Task: estimate the r²SCAN+rVV10 result for orthorhombic VB (111) on top of orthorhombic Ca2SiO4 (100) (remark: this method failed a lab check: work of separation).
Answer: work of interfacial separation 1.18 J/m²

Q: What does r²SCAN+rVV10 give for rhombohedral Sb2Te3 (0001) on top of tetragonal SrO2 (001)?
A: The work of interfacial separation is 0.35 J/m², the d_min (film–substrate) is 3.31 angstrom and the potential step due to the interface dipole is 0.28 eV.

Task: estimate the r²SCAN+rVV10 result for rhombohedral Pd20Te7 (01-12) on top of monoclinic HgCdO2 (11-1).
Answer: d_min (film–substrate) 2.19 angstrom and potential step due to the interface dipole 0.17 eV

Q: What does DFT-HSE06 give for Sb-for-Ge/Si substitution at the CoSi2(001)/Si0.5Ge0.5(001) heterointerface (1.62×10¹⁴ per cm²) (remark: a nearly equal site gives another shift; an idealized interface; the same calculation in r2SCAN failed its lab check)?
A: The change in the conduction-band Schottky barrier with dopant segregation (doped − undoped) is -0.44 eV.

Q: What does HSE06 + SOC give for the In0.25Al0.0625Ga0.6875As–AlAs0.125P0.875 heterointerface on a (001) GaAs substrate?
A: The conduction band offset (AlAs0.125P0.875 relative to In0.25Al0.0625Ga0.6875As) is -0.098 eV, the valence band offset (In0.25Al0.0625Ga0.6875As relative to AlAs0.125P0.875) is 0.908 eV, the theoretical bandgap of In0.25Al0.0625Ga0.6875As is 1.055 eV and the theoretical bandgap of AlAs0.125P0.875 is 1.864 eV.

Task: estimate the r²SCAN+rVV10 result for Co(0001) on Hf-ended SrHfO3(101) (orthorhombic perovskite structure) (remark: this method failed a lab check: a work of adhesion's change between two substrates).
Answer: work of separation (WoS) 1.60 J/m², effective work of adhesion min(W_sep, 2γ_metal) 1.60 J/m² and Young contact angle θY 112 degrees

Task: estimate the r²SCAN with HSE06's opening result for amorphous SiO2/largely crystalline HfO2 with a mixed oxide layer of 75% Al and 25% W (remark: a learned potential made the glass).
Answer: theoretical slab energy gap (Ec − Ev) 4.155 eV

Q: What does DFT-HSE06 give for the tetragonal Ga2AsP (001) [zincblende (100)]/tetragonal ZnSiAs2 (100) heterojunction, coincidence cell 4 (remark: not checked against measurements)?
A: The valence band offset (Ga2AsP relative to ZnSiAs2) is -0.05 eV and the conduction band offset (Ga2AsP relative to ZnSiAs2) is 0.02 eV.

Q: What does DFT-r2SCAN give for a-Sr0.6Nd0.4O1.2/4H-SiC (remark: a learned potential made the glass)?
A: The gate dielectric density is 4.847 g/cm3 and the insulator ε∞ is 3.418.

Q: What does DFT-r2SCAN give for Hf2Si on Si(001), with segregated B?
A: The interfacial energy per unit area (γ_int) is 1.14 J/m².

Task: estimate the r²SCAN with HSE06 band edges result for the interface between Ba and SiGe (001).
Answer: φBn 0.51 eV and φBp 0.53 eV

Q: What does DFT-r2SCAN give for the interface between ScB2 and 3C-SiC (110)?
A: The interfacial energy per unit area (γ_int) is 2.83 J/m².

Q: What does r²SCAN with HSE06 band edges give for the interface between Zr3Si2 and Si (111), with P segregated at the interface (remark: this method failed its lab check)?
A: The φBn is 0.35 eV and the φBp is 0.77 eV.

Task: estimate the r²SCAN+rVV10 with HSE06 band edges result for the orthorhombic BaCu2S2 (001)/trigonal SrMg2Bi2 (0001) heterojunction.
Answer: valence band offset (BaCu2S2 relative to SrMg2Bi2) -0.96 eV and conduction band offset (BaCu2S2 relative to SrMg2Bi2) 0.50 eV

Q: What does r²SCAN+rVV10 with HSE06 band edges give for the cubic GaN (100)/orthorhombic Te2SO7 (010) heterojunction?
A: The valence band offset (GaN relative to Te2SO7) is 1.58 eV and the conduction band offset (GaN relative to Te2SO7) is -0.24 eV.

Task: estimate the r²SCAN+rVV10 result for hexagonal AlN (10-10) on top of orthorhombic SrCaSi (100).
Answer: work of interfacial separation 1.69 J/m², d_min (film–substrate) 2.38 angstrom and potential step due to the interface dipole 1.26 eV